Calculated properties

* NaLiAl2O4 in C2221: GGA-PBE average volume per atom 12 Å³/atom
* BaSrF4 in R-3m, (11-20) surface, 8.6 Å film: HSE06@PBE E_vac − E_VBM 8.3 eV